DFT results

[RPBE] Cu GB diffusion in fcc Rh (along the Σ7 (321)[-111] symmetric tilt GB) (remark: the same calculation in r2SCAN missed its lab check): E_seg relative to the most stable bulk Rh site (negative = bound) = -0.17 eV